Calculated properties

At the DFT-r2SCAN level, the Sc-Pt-Zn compound Sc3PtZn in Cmcm shows a scandium 3d density of states at the Fermi energy per eV per scandium atom of 0.68, a platinum 5d density of states at the Fermi energy per eV per platinum atom of 0.18 and a zinc 3d density of states at the Fermi energy per eV per zinc atom of 0.013.
According to DFT-r2SCAN, the Ru-Pd-Ga-Al compound RuPdGaAl in Pmmm has a bulk modulus B_0 of 201 GPa.